First-principles data

We ran HISS on ZrSn in Cmcm, no. 63 and found that its theoretical band gap Eg is 0.00 eV.
We ran rev-vdW-DF2 on Pb2HgS2I2 in C2/m, no. 12 and found that its Debye temperature (elastic) is 124.8 K.
We ran MS0 on Mn5FeC2 in Pmn21 (at 6 GPa) and found that its near-Fermi-level density of states (DOS, window half-width ≈ 0.4 eV) is 1.031 states/eV per atom.
We ran HSE06 on CsZn2I5 in C2, no. 5 and found that its theoretical min. direct gap is 4.189 eV, its GH is 3.07 GPa, its VRH Young's modulus is 7.85 GPa, its Poisson's ratio (Voigt–Reuss–Hill average) is 0.277, its longitudinal wave velocity of the polycrystalline aggregate is 1.553 km s⁻¹ and its aggregate shear-wave velocity VS is 0.863 km s⁻¹.
We ran EAM (force field) on TaW5Ti in Fmm2, no. 42 and found that its lowest Γ-point phonon frequency excluding acoustic modes (imaginary reported as negative) is 37.84 cm⁻¹.
We ran r2SCAN on C12H14N4O6Hg in P-1, no. 2 (remark: doubtful) and found that its hole eff. mass (directional harmonic avg.) is 3.340 mₑ.
We ran HSE06 on MgY2HfO6 in R-3, no. 148 and found that its formation energy per atom is -3.51 eV atom⁻¹.
When Ru3NiGa2 in P-3m1, no. 164 is calculated with BEEF-vdW, the average volume per atom is 13.5 Å^3/atom.